First-principles data

[DFT-HSE06] Y4Pd3PtBi4 in P-43m, #215: bulk modulus = 88 GPa
[PET-MAD-S 1.6 (machine-learned potential)] Mg2Cd2ZnTe5 in I-4m2, #119: bulk modulus = 38 GPa
[DFT-r2SCAN] GaBP2 in Cm, #8: bulk modulus = 116 GPa
[DFT-PBEsol] CaSn5Te6 in C2/m: bulk modulus = 46 GPa
[DFT-PBEsol] CaCu2Zn2 in I4/mmm, #139: bulk modulus = 75 GPa
[DFT-PBEsol] NaCd2AlS4 in I-42m, #121: bulk modulus = 51 GPa
[DFT-PBEsol] YZrSb in P4/nmm, #129: bulk modulus = 90 GPa
[PET-OMat-S+D3(BJ) (machine-learned potential)] TlInCl4Br2 in P1, #1: bulk modulus = 13 GPa
[DFT-PBEsol] Zn2AlPN4 in I-4, #82: bulk modulus = 200 GPa
[DFT-PBEsol] HfTaSi in Fmmm: bulk modulus = 185 GPa
[DFT-HSE06] SrTaIr in P4/nmm, #129: bulk modulus = 54 GPa
[PET-OMAD-S (machine-learned potential)] Hg5STe4 in Imm2, #44: bulk modulus = 42 GPa
[PET-MAD-S 1.6+D3(BJ) (machine-learned potential)] Al5N2P3 in R3m, #160: bulk modulus = 111 GPa
[PET-MAD-S 1.6 (machine-learned potential)] Ga4BP5 in I-4: bulk modulus = 91 GPa
[SevenNet-l3i5 (machine-learned potential)] Ca4N2ClI in R-3m, #166: bulk modulus = 56 GPa
[MACE-MPA-0 (machine-learned potential)] MgAl2TiO6 in R3, #146: bulk modulus = 189 GPa